DFT results

- amorphous Sb30P8Te62: r2SCAN+rVV10 (remark: a learned potential made the glass; this method failed its lab check; its conductivities tend to be low) Allen-Feldman thermal conductivity at 300 K 0.159 W/(m K), thermal diffusivity at 300 K 0.136 mm²/s
- a-Ti0.88Mg0.12O1.88: r2SCAN+rVV10 (remark: a learned potential made the glass; this method failed its lab check; its conductivities tend to be low) Allen-Feldman thermal conductivity at 300 K 1.28 W/(m K), thermal diffusivity at 300 K 0.476 mm²/s
- a-Zr0.63Al0.37O1.815: r2SCAN+rVV10 (remark: a learned potential made the glass; this method failed its lab check; its conductivities tend to be low) Allen-Feldman thermal conductivity at 300 K 1.08 W/(m K), thermal diffusivity at 300 K 0.434 mm²/s
- a-Ge22In13Se65: r2SCAN+rVV10 (remark: a learned potential made the glass; this method failed its lab check; its conductivities tend to be low) Allen-Feldman thermal conductivity at 300 K 0.163 W/(m K), thermal diffusivity at 300 K 0.122 mm²/s
- amorphous 91SiO₂-9TiO₂ (mol%): r2SCAN+rVV10 (remark: a learned potential made the glass; this method failed its lab check; its conductivities tend to be low) Allen-Feldman thermal conductivity at 300 K 0.925 W/(m K), thermal diffusivity at 300 K 0.546 mm²/s
- a-Si–N (60 at.% Si and 40 at.% N, 2.467 g/cc): r2SCAN+rVV10 (remark: a learned potential made the glass; this method failed its lab check; its conductivities tend to be low) Allen-Feldman thermal conductivity at 300 K 0.912 W/(m K), thermal diffusivity at 300 K 0.512 mm²/s
- a-Zr0.58Pb0.37Ba0.05O1.58: r2SCAN+rVV10 (remark: a learned potential made the glass; this method failed its lab check; its conductivities tend to be low) Allen-Feldman thermal conductivity at 300 K 0.593 W/(m K), thermal diffusivity at 300 K 0.287 mm²/s
- amorphous Sb11Te69Se11S9: r2SCAN+rVV10 (remark: a learned potential made the glass; this method failed its lab check; its conductivities tend to be low) Allen-Feldman thermal conductivity at 300 K 0.146 W/(m K), thermal diffusivity at 300 K 0.124 mm²/s
- a-SiOxNy (N/(N+O) = 0.73): r2SCAN+rVV10 (remark: a learned potential made the glass; this method failed its lab check; its conductivities tend to be low) Allen-Feldman thermal conductivity at 300 K 1.29 W/(m K), thermal diffusivity at 300 K 0.644 mm²/s
- amorphous C50H31Si19 at 1.668 g/cm³: r2SCAN+rVV10 (remark: a learned potential made the glass; this method failed its lab check; its conductivities tend to be low) Allen-Feldman thermal conductivity at 300 K 0.564 W/(m K), thermal diffusivity at 300 K 0.362 mm²/s
- a-Hf0.46Al0.26La0.15Zr0.13OxNy (N/(N+O) = 0.34): r2SCAN+rVV10 (remark: a learned potential made the glass; this method failed its lab check; its conductivities tend to be low) Allen-Feldman thermal conductivity at 300 K 0.747 W/(m K), thermal diffusivity at 300 K 0.323 mm²/s
- amorphous Ga30In29Sn29Zn12 oxide: r2SCAN+rVV10 (remark: a learned potential made the glass; this method failed its lab check; its conductivities tend to be low) Allen-Feldman thermal conductivity at 300 K 0.826 W/(m K), thermal diffusivity at 300 K 0.321 mm²/s